Simulation summary

Task: estimate the r²SCAN result for the oxygen vacancy (V_O) close to the interface of indium-terminated InP(001) with HfO2 (0.3 Å into the amorphous HfO2 from interface 1, the upper cation-terminated (001) face of InP against HfO2, at a site bonded to 1 Hf + 2 In, Fermi level at the VBM of InP, against O2 molecules) (remark: one site in one model; includes a wider rearrangement of the stack; not checked against measurements).
Answer: E_form(q = +1) 1.69 eV and E_form(q = 0) 2.42 eV

Q: What does HSE give for the point defect Li_i in stibnite Sb2S3 [Pnma] (with the pure elements as reservoirs) (remark: a lower state may be missing; not checked against measurements)?
A: The defect formation energy at mid-gap is -1.73 eV, the most stable charge state with the Fermi level at midgap is 1 e and the formation energy at the VBM for charge state +1 is -2.65 eV.

Task: estimate the HSE result for Al on Ti's site next to interstitial H in rutile TiO2 [P42/mnm] (charge -1, spin 1/2, about C1 symmetry, nucleus: O with 3 Ti at 1.88 to 2.03 Å, 2.03 Å from the atom with the most spin).
Answer: ¹⁷O A-tensor eigenvalue of smallest magnitude 0.66 MHz, intermediate-magnitude principal value of the ¹⁷O hyperfine tensor 7.51 MHz, largest-magnitude principal value of the ¹⁷O hyperfine tensor 8.92 MHz and core-polarisation term of the isotropic ¹⁷O HFCC -1.05 MHz

Task: estimate the HSE result for the point defect Ru_Ti in antiferrodistortive TiSrO3 (charge +1, spin 3/2, about C1 symmetry, nucleus: O with 1 Ru at 1.90 Å, 1 Ti at 2.09 Å and 2 Sr at 2.72 Å, 1.9 Å from the atom with the most spin) (remark: some of the distortion may be the host's own).
Answer: ¹⁷O A-tensor eigenvalue of smallest magnitude 6.58 MHz, intermediate-magnitude principal value of the ¹⁷O hyperfine tensor -9.07 MHz, largest-magnitude principal value of the ¹⁷O hyperfine tensor -10.2 MHz and core-polarisation term of the isotropic ¹⁷O HFCC 7.67 MHz

Task: estimate the BEEF-vdW on rescaled rev-vdW-DF2 geometries result for outward transport of silicon atoms at the Al3Ti (110) facet terminated by aluminum (1.4 Si atoms/nm², from its most stable site 2.15 to 5 Å deep to that up to 2.15 Å deep) (remark: not checked against measurements; metastable, as a structure with a displaced host atom lies over 1 eV lower; the saddle leads to a state with a displaced host atom; not the effective barrier, as the route passes a lower minimum that would trap the atom).
Answer: energy of the saddle point relative to the starting site, without zero-point energy 0.88 eV

Q: What does r2SCAN+rVV10 give for the etch step H2O2(g) → H2O (near the surface, with no covalent bond to it) + O (on the site's neighbour Si and the site's own Si), with the surface's Si-Si (the named bond) parted (the first reaction of H2O2 near the Si-Si back bond of (*Si)2(*SiH)Si(OH)) on Si(100)-(2×1), with one H on each dimer atom (1.18 nm² cell) (remark: this method missed its lab check on barriers; a lower path may exist; another bond may react more easily)?
A: The activation energy Ea with respect to the adsorbed reactant state is 0.76 eV, the ΔETS vs. isolated reactants is 0.25 eV and the Ea,rev is 5.64 eV.

Task: estimate the rev-vdW-DF2//r2SCAN+rVV10 result for the reaction Cu* + Cl* + HNMe2(g) → Cu(NMe2)* + HCl(g) at a top Cu atom (originally bonded to 4 Cl) on (001) surface of CuCl2 (1.67 nm² cell) (remark: not checked against measurements; a lower magnetic state may exist; its electronic state is in doubt).
Answer: ΔE of ligand uptake 0.68 eV

Task: estimate the r²SCAN result for Ir at the coincidence interface of Cu(111) with β-Si3N4(0001) (one solute atom per 0.50 nm², matched at 9:1 surface cells, rotated by 0°, Si3N4 strained by -0.3% and -0.3%) (remark: not checked against measurements; an idealized interface, with no sites tried inside the Si3N4; the conductor would break within itself first; the fracture surfaces are metastable; includes a transfer of charge that parted faces wouldn't have).
Answer: free-surface segregation energy of a solute from a substitutional site in bulk Cu to the Si3N4 fracture surface (negative if bound) 1.20 eV

Q: What does r2SCAN ΔSCF give for a Ga atom (with a share of the trapped electrons; neighbours O at 1.86, 1.87 and 1.99 Å; nearest metal In at 2.64 Å; 4.09 Å from the defect) at interstitial H (charge -1; as a hydroxyl; nearest metals In at 2.5 Å, Ga at 2.6 Å, In at 2.6 Å, In at 2.7 Å and In at 3.3 Å) in amorphous In-Ga oxide (In:Ga = 2:1) (remark: not checked against measurements; a learned potential made the glass; metals trap two of the electrons, and in HSE06 such forms are almost never as stable as charge +1; without the cell's charged background, about 0.2 eV higher per unit of positive charge)?
A: The Ga 2p core-level binding energy shift relative to the Ga average in the defect-free film is -0.87 eV.

Q: What does G0W0@ωB97X-D3(BJ)//ωB97X-D3(BJ) give for gaseous SnF4(PMe3) (name: tetrafluoro(trimethylphosphine)tin)?
A: The EB of occupied level 1 (numbered from the HOMO, degenerate levels grouped) is 11.0 eV.

Q: What does HSE give for near-interfacial V_O in Si0.75Ge0.25(001)/SiO2/HfO2 (Si0.75Ge0.25 pseudomorphic to Si) (2.6 Å into the amorphous SiO2 from interface 1, the upper (001) face of Si0.75Ge0.25 against SiO2, total charge 0, reaction: among the atoms of Si-Si + a free H atom, a step that breaks Si-H and forms Si-Si and Si-H) (remark: one path at one site in one model; the start was held apart, and is no minimum; not checked against measurements)?
A: The energy change of the reaction (products minus reactants) is -2.22 eV.

Q: What does r2SCAN ΔSCF on r2SCAN+rVV10 geometries give for a surface Hf atom (bonded to 6 O, and to Cl of the adsorbate; 1.4 Å below the adsorbate-free surface's top heavy atom; one of 4 alike) beside reacted WCl6 (split into Cl5W (on Hf and O) and Cl (on Hf)) on bare (-111) surface of monoclinic HfO2 (coverage 0.76 per nm²) (remark: its lab check passed, but had no case like this; its calibration, in a metal, may not carry over; other products may be lower; less sure for a transition metal in a compound)?
A: The Hf 4f7/2 core ionization energy (relative to the vacuum level of the surface with no adsorbate, calibrated using one experimental peak) is 21.53 eV.

Task: estimate the PBEsol on HSE06 geometries result for B on Si's site next to Si on Hf's site in HfSiO4 [I41/amd] (charge 0, spin 1/2, about C1 symmetry, nucleus: Si with 5 O at 1.68 to 1.86 Å, part of the defect, 1.68 Å from the atom with the most spin) (remark: a lower, rearranged state exists; the isotropic part lacks core polarization).
Answer: ²⁹Si isotropic hyperfine coupling constant 33.8 MHz and silicon-29 dipolar hyperfine coupling constant (A∥ − A_iso)/2 1.17 MHz

Task: estimate the r2SCAN+rVV10//rev-vdW-DF2 result for NH2 on the (0001) surface of ruthenium precovered with 3.9 C2H5 species per nm² (1.02 nm² cell) (remark: the same calculation in rev-vdW-DF2 missed its lab check on clean surfaces).
Answer: ΔEf [NH3(g)/H2(g) reference] -0.57 eV and ΔE_ads relative to the clean surface (positive = weaker adsorption) 0.24 eV

Q: What does r²SCAN give for an O vacancy with added H and OH near the interface of SiO2 on Si(001) (model 3) (1.8 Å into the amorphous SiO2 from interface 1) (remark: one site in one model; a lower structure may be missing; its depth differs with its charge; not checked against measurements)?
A: The binding energy (positive if bound) relative to a free H atom and a free OH radical (charge 0 before and after) is 7.06 eV, the binding energy (positive if bound) relative to a free H atom and a free OH radical (Fermi level at the VBM of Si) is 7.06 eV, the binding energy (positive if bound) relative to a free H atom and a free OH radical (Fermi level at mid-gap of Si) is 7.06 eV and the binding energy (positive if bound) relative to a free H atom and a free OH radical (Fermi level at the CBM of Si) is 7.06 eV.

Task: estimate the r²SCAN result for an O atom (bonded to 3 In and 1 Zn; 4.00 Å from the defect) at interstitial H (charge +1; as a hydroxyl; nearest metals In at 2.5 Å, In at 2.6 Å, Ga at 2.6 Å, Zn at 2.7 Å and In at 2.7 Å) in amorphous oxide with a metal composition of In:Ga:Zn = 2:1:3 (remark: such values missed their lab check; a learned potential made the glass).
Answer: ¹⁷O NMR quadrupolar coupling parameter C_Q 2.32 MHz and quadrupolar asymmetry parameter ηQ 0.74

Task: estimate the HSE06 on r2SCAN+rVV10 geometries result for Ti-doped polar orthorhombic Hf0.5Zr0.5O2 (Pca2₁) with Ti on 12.5% of cation sites ((001) film at -2% biaxial strain, one quasi-random Hf14Zr14Ti4O64 cell, uniform polarization reversal with the polar and spacer layers swapping roles).
Answer: calculated band gap (at the transition state) 4.69 eV

Q: What does optB88-vdW//rev-vdW-DF2 give for the reaction Rh(C2H4)2(acac)* → Rh(CH3C(O)CHC(CH2)O)(C2H4)2* + H* on Rh(100) (acac: acetylacetonate) (remark: this method puts whole depositions too far uphill)?
A: The ΔE_rxn (species adsorbed separately) is -0.47 eV.

Q: What does DD-RSH-CAM give for the point defect Ni_i in ordered In0.25Al0.75P [P-43m] (an ordered alloy) (remark: a lower state may be missing; this method missed its lab check on levels)?
A: The full width at half maximum of the emission band at 300 K for electron capture at charge +2 is 0.24 eV.

Q: What does G0W0@ωB97X-D3(BJ)//ωB97X-D3(BJ) give for gaseous CoCl2(PMe3) (name: dichloro(trimethylphosphine)cobalt) (remark: not checked against measurements)?
A: The EB of occupied level 13 (numbered from the HOMO, degenerate levels grouped) is 11.5 eV, the EB of occupied level 14 (numbered from the HOMO, degenerate levels grouped) is 11.8 eV, the EB of occupied level 15 (numbered from the HOMO, degenerate levels grouped) is 12.6 eV, the EB of occupied level 16 (numbered from the HOMO, degenerate levels grouped) is 12.7 eV, the EB of occupied level 17 (numbered from the HOMO, degenerate levels grouped) is 12.8 eV and the EB of occupied level 18 (numbered from the HOMO, degenerate levels grouped) is 13.0 eV.

Task: estimate the harmonic transition-state theory on RPBE//rev-vdW-DF2 result for the reaction H2* + I* → HI* + H* on Al-terminated θ-CuAl2(001) precovered with 6.8 I per nm² (1.46 nm² cell) (remark: the surface itself rearranges; the path may rise further; only an estimate, as no saddle converged).
Answer: log10 of the forward rate constant in s⁻¹ at 200 °C, per site at unit coverages 5.1, log10 of the forward rate constant in s⁻¹ at 300 °C, per site at unit coverages 5.9, log10 of the forward rate constant in s⁻¹ at 400 °C, per site at unit coverages 6.5 and log₁₀(k_−1/s⁻¹), reverse step, per site with θ = 1 for each reacting adsorbate, T = 300 °C 5.1

Task: estimate the DD-PBE0 on HSE06 geometries result for Sn_Si-Sn_Si in α-quartz SiO2 (charge -1, spin 1/2, about C1 symmetry, nucleus: O with 1 Si at 1.59 Å and 1 Sn at 1.95 Å, 3.35 Å from the atom with the most spin) (remark: a lower, rearranged state exists).
Answer: isotropic hyperfine parameter a for ¹⁷O -18.6 MHz, anisotropic ¹⁷O hyperfine coupling constant b (A∥ = a + 2b) -4.04 MHz, electric quadrupole interaction constant eQV_zz/h of O-17 -5.07 MHz and net unpaired spin inside the atomic Voronoi polyhedron 0.024 electrons

Q: What does r2SCAN ΔSCF give for Si_La-Vac_O in hexagonal La2O3 (charge +3, on the O site with 6 La at 2.73 Å and the O site with 4 La at 2.37 to 2.45 Å, atom: O with 1 Si at 1.66 Å and 3 La at 2.57 to 3.16 Å, 1.7 Å from the defect) (remark: such values missed their lab check)?
A: The oxygen 1s core-electron binding energy minus its value at the same site in the defect-free lattice is 1.37 eV, the O 1s XPS chemical shift vs. the mean of all oxygen sites in the defect-free crystal is 1.50 eV, the initial-state contribution to the O 1s core-level shift relative to the same site in the perfect crystal is 0.82 eV and the screening contribution to the O 1s binding-energy shift with respect to the corresponding site in the pristine crystal is 0.55 eV.

Q: What does RPBE give for Mg substituting for Si at the (112)[1-10] symmetric tilt grain boundary in C11b MoSi2 (one solute atom per 0.82 nm²) (remark: not checked against measurements)?
A: The free-surface minus interface segregation energy per solute atom (Rice-Wang, negative = embrittling), with the most stable site on either fracture surface is -0.62 eV.

Task: estimate the GGA-PBEsol result for Co at the Σ9 (114)[1-10] symmetric tilt grain boundary in fcc Ir (0.8 solute atoms per nm²) (remark: the same calculation in r2SCAN missed its lab check; a lower structure may exist).
Answer: most negative segregation energy among the sites, from the most stable site in bulk Ir (negative = attractive) -0.34 eV

Task: estimate the LDA on r2SCAN+rVV10 geometries result for a free-standing α-PbO2-type (Pbcn) GeO2(100) slab with 2 cation layers (indexed on a 4.3 × 5.3 × 4.8 Å cell, bare) (remark: not checked against measurements).
Answer: parent-crystal energy referenced to the bulk P42/mnm rutile phase 91.3 meV per cation

Task: estimate the optB88-vdW//rev-vdW-DF2 result for *CH3CH(CH2)CH3 → *CH3C(CH2)CH3 + *H on Ni2Al3(10-11) (Al-terminated) (remark: not checked against measurements).
Answer: ΔE_rxn (species adsorbed separately) -0.22 eV

Task: estimate the r²SCAN result for a Ga atom (neighbours O at 1.92, 1.93, 2.00 and 2.09 Å; H at 1.56 Å; nearest metal Ga at 2.92 Å; 1.56 Å from the defect) at an O vacancy with one H 3.0 Å away (charge -1; as H on metal; the missing O was bonded to 3 Ga; the metals nearest to the vacant site are Ga at 1.0 Å, Ga at 1.8 Å, Ga at 2.5 Å, Ga at 3.0 Å and Ga at 3.2 Å) in a-Ga2O3 (remark: not checked against measurements; a learned potential made the glass; metals trap two of the electrons; includes a lasting rearrangement of the glass; without the cell's charged background, about 0.2 eV higher per unit of positive charge; with the core hole its sign may differ).
Answer: Ga 1s BE shift (initial state only) vs. mean Ga BE of the defect-free film -0.56 eV and initial-state Ga 1s core-level binding energy shift relative to the same atom in the defect-free structure -0.56 eV

Task: estimate the LAK on r2SCAN geometries result for a Ga atom (bonded to 4 O; 3.88 Å from the defect) at an O vacancy (charge +2; the missing O was bonded to 2 Ga and 1 Zn; nearest metals Ga at 2.0 Å, Ga at 2.1 Å, Zn at 2.5 Å, Ga at 3.6 Å and Zn at 3.7 Å) in amorphous Ga-Zn-O with Ga:Zn = 5:1 (remark: such values missed their lab check; a learned potential made the glass).
Answer: C_Q (e²qQ/h) of ⁷¹Ga -20.8 MHz

Q: What does r2SCAN+rVV10 give for the etch step O3(g) → O (on 1 S) + O2 (near the surface, with no covalent bond to it) (O3 breaking its O-O bond) on MoS2 (monolayer) (1.40 nm² cell)?
A: The ZPE correction to the activation energy from the adsorbed state is -0.04 eV, the ΔZPE‡ (separated reactants → TS) is -0.01 eV and the ZPVE correction to the adsorption energy before reaction is 0.04 eV.

Task: estimate the HSE06 ΔSCF on r2SCAN+rVV10 geometries result for a surface In atom (bonded to 3 P, and to Cl of the adsorbate; 0.3 Å below the adsorbate-free surface's top heavy atom) beside reacted Si2Cl6 (split into Cl5Si2 (on P) and Cl (on In)) on bare InP(110) (coverage 0.68 per nm²) (remark: its lab check passed, but had no case like this; other products may be lower).
Answer: indium 3d5/2 core-electron binding energy shift (ΔCEBE) from the same level in the substrate 0.08 eV

Q: What does HSE06-D3(BJ)//r2SCAN+rVV10 give for the reaction O-H* + MnCp2 → O-Mn(C5H5)* + CpH (first ligand exchange) on α-Al2O3(0001), hydroxylated, 15.3 bridging OH groups/nm² (1.37 nm² cell) (remark: r2SCAN+rVV10 missed its lab check on barriers; a higher saddle may lie on the way; a spin crossing wasn't calculated; the saddle covers only a later part of the step)?
A: The energy barrier measured from the adsorbed state is 0.17 eV and the energy of the transition state above the separated reactants is -0.45 eV.